With r2SCAN+rVV10, we obtain for the short-circuited TiN(111)/Pca2_1-ZrO2(001)/TiN(111) heterostructure with each electrode terminated by its N plane (8 cation planes thick, rock-salt TiN strained to fit the film, abrupt single-domain model, polarization counted from cubic fluorite, at the interface that the polarization points toward) (remark: not checked against measurements; an electrode reconstructed; the film reconstructed here) a N_contacts/A for O(film)–Ti(electrode) of 1.3 per nm², a shortest O(film)–Ti(electrode) distance of 2.03 Å, an average O(film)–Ti(electrode) contact distance of 2.03 Å, a N_contacts/A for Zr(film)–N(electrode) of 13.8 per nm², a shortest Zr(film)–N(electrode) distance of 2.27 Å and an average Zr(film)–N(electrode) contact distance of 2.57 Å.

Calculations on the short-circuited TiN(111)/Pca2_1-Hf0.5Zr0.5O2(001)/TiN(111) heterostructure with each electrode terminated by its N plane (8 cation planes thick, ordered alloy, rock-salt TiN strained to fit the film, abrupt single-domain model, polarization counted from cubic fluorite, with 1/2 H added for each outermost cation at its top interface, polarized toward the top interface, at the interface that the polarization points away from) with r2SCAN+rVV10 (remark: not checked against measurements; an electrode reconstructed) yield a N_contacts/A for O(film)–Ti(electrode) of 8.8 per nm², a shortest O(film)–Ti(electrode) distance of 1.94 Å, an average O(film)–Ti(electrode) contact distance of 2.06 Å, a N_contacts/A for Hf(film)–Ti(electrode) of 5.0 per nm², a shortest Hf(film)–Ti(electrode) distance of 3.10 Å and an average Hf(film)–Ti(electrode) contact distance of 3.50 Å.